First-principles data

* Ti adatom at a close-packed Cu(100) step: transition-state theory on PBEsol with r2SCAN+rVV10's prefactor (remark: the same calculation in r2SCAN+rVV10 missed its lab check on barriers) step-edge diffusion hop rate per path along the lower side of the step at 25 °C 1.4e+07 s⁻¹, step-edge diffusion hop rate per path along the lower side of the step at 100 °C 1.6e+08 s⁻¹, step-edge diffusion hop rate per path along the lower side of the step at 250 °C 2.6e+09 s⁻¹, step-edge diffusion hop rate per path along the lower side of the step at 400 °C 1.2e+10 s⁻¹
* single Ir adatom at an Ti-substituted B-type step of Ir(111), with every second edge atom replaced by Ti: transition-state theory on PBEsol with r2SCAN+rVV10's prefactor (remark: the same calculation in r2SCAN+rVV10 missed its lab check on barriers; the adatom is metastable, as it's lower once it enters or rearranges the surface; the added element's arrangement is assumed) step-edge diffusion hop rate per path along the lower side of the step at 25 °C 0.0041 s⁻¹, step-edge diffusion hop rate per path along the lower side of the step at 100 °C 3.3 s⁻¹, step-edge diffusion hop rate per path along the lower side of the step at 250 °C 6800 s⁻¹, step-edge diffusion hop rate per path along the lower side of the step at 400 °C 460000 s⁻¹